According to r²SCAN, tetragonal Sc3AgIn2 (P4/mmm, #123) has a nearest neighbours (Sc–Ag) of 2.94 Å and a nearest neighbours (Sc–In) of 3.09 Å.
According to r²SCAN, tetragonal Ti3V2Zn (P4/mmm, #123) has a nearest neighbours (Ti–Zn) of 2.73 Å and a nearest neighbours (Ti–V) of 2.75 Å.
According to r²SCAN, Ti3Nb2Ge3 (P63/mcm) has a nearest neighbours (Ti–Ge) of 2.57 Å and a nearest neighbours (Nb–Nb) of 2.65 Å.
At the r²SCAN level, tetragonal MoPd6Ag (P4/mmm, #123) shows a nearest neighbours (Mo–Pd) of 2.71 Å, a nearest neighbours (Pd–Pd) of 2.71 Å and a nearest neighbours (Pd–Ag) of 2.78 Å.
At the r²SCAN+rVV10 level, trigonal CaPbCdBr6 (P-31c, #163) shows a nearest neighbours (Cd–Br) of 2.77 Å, a nearest neighbours (Ca–Br) of 2.88 Å and a nearest neighbours (Pb–Br) of 3.03 Å.
At the r²SCAN level, tetragonal MgIr2Si2 (I4/mmm, #139) shows a nearest neighbours (Ir–Si) of 2.37 Å and a nearest neighbours (Mg–Ir) of 2.94 Å.
According to r²SCAN, orthorhombic Sr3Pt4In4 (Immm, #71) has a nearest neighbours (Pt–In) of 2.74 Å and a nearest neighbours (Sr–Pt) of 3.21 Å.
At the r²SCAN+U level, K4ScPu3O12 (I4/m) shows a nearest neighbours (Pu–O) of 2.01 Å, a nearest neighbours (Sc–O) of 2.12 Å and a nearest neighbours (K–O) of 2.94 Å.